DFT results

r2SCAN predicts that a (10-14)-oriented Y2AsTe surface (space group R-3m, no. 166) (remark: on (10−14), next to Y) has a DFT-r2SCAN reaction barrier for H2 dissociation from the adsorbed molecular precursor of 1.12 eV, an Ea(H2(g) dissociative adsorption, r2SCAN) of 0.948 eV, a r2SCAN dissociative adsorption energy of H2 (adjacent fragments) of 0.46 eV and a DFT-r2SCAN transition-state energy for bond cleavage in H2 of 0.95 eV.
r2SCAN predicts that a (0 0 1)-oriented Ti4N5 surface (space group I4/m, no. 87) (remark: on (001), next to N and Ti) has a DFT-r2SCAN reaction barrier for H2 dissociation from the adsorbed molecular precursor of 0.59 eV, an Ea(H2(g) dissociative adsorption, r2SCAN) of 0.5 eV, a r2SCAN dissociative adsorption energy of H2 (adjacent fragments) of 0.15 eV and a DFT-r2SCAN transition-state energy for bond cleavage in H2 of 0.50 eV.
r2SCAN predicts that a (1 1 0)-oriented chalcopyrite MgSnAs2 surface (space group I-42d, no. 122) (remark: on (110), next to As and Mg) has a DFT-r2SCAN reaction barrier for H2 dissociation from the adsorbed molecular precursor of 1.09 eV, an Ea(H2(g) dissociative adsorption, r2SCAN) of 0.984 eV, a r2SCAN dissociative adsorption energy of H2 (adjacent fragments) of 0.77 eV and a DFT-r2SCAN transition-state energy for bond cleavage in H2 of 0.98 eV.
r2SCAN predicts that a (0 0 1)-oriented La5RuTe4 surface (space group I4/m, no. 87) (remark: on (001), next to La) has a DFT-r2SCAN reaction barrier for H2 dissociation from the adsorbed molecular precursor of 0.21 eV and a DFT-r2SCAN transition-state energy for bond cleavage in H2 of -0.07 eV.